| Compound | Space group | System | Functional | Remark | Result |
|---|---|---|---|---|---|
| AlB3P2Sb2 | Cmm2 | - | LDA | - | isotropic aggregate VS 4.072 km/s; elastic Debye temperature θD 527.5 K |
| Zr6PdIn | Pm-3 | - | PBEsol | - | electronic DOS in a window of about ±0.2 eV centered on the Fermi energy 1.150 states/eV per atom; isotropic shear modulus μ (Hill approximation) 43.43 GPa; VRH-averaged elastic modulus E 115.7 GPa; C11 204.4 GPa; C12 69.55 GPa; C44 32.10 GPa |
| Ta2Fe2MoNi | C2/m | - | EAM (force field) | - | isotropic aggregate VS 2.538 km/s; elastic Debye temperature θD 351.1 K |
| Ni3NCl2I | Pm | - | PBEsol | - | net magnetic moment μ 0.06 μ_B/atom |
| VRhPtZn | I-4m2 | - | PBEsol | doubtful: it relaxed to a cell whose proportions differ from the given one's by over 8% | mean atomic volume 13.5 Å³/atom |
| SrAuGe3 | I4mm | - | HISS | - | calculated E_gap 0.00 eV |
| ZrRuFeSn | F-43m | +1.6% uniaxial deformation along [110] | PBEsol | - | electronic DOS in a window of about ±0.2 eV centered on the Fermi energy 0.175 states/eV per atom; ⟨vF⟩ 2.018 10⁵ m/s; energy difference ΔE with respect to the unstrained lattice 3.225 meV/atom; uniaxial stress (tension positive) 4.110 GPa |
| ZrCoNiZn | F-43m | uniaxial ε_[111] = +1%, ε⊥ = 0 | HSE06 | - | electronic DOS in a window of about ±0.2 eV centered on the Fermi energy 0.663 states/eV per atom; ⟨vF⟩ 3.939 10⁵ m/s; energy difference ΔE with respect to the unstrained lattice 1.140 meV/atom; uniaxial stress (tension positive) 2.583 GPa |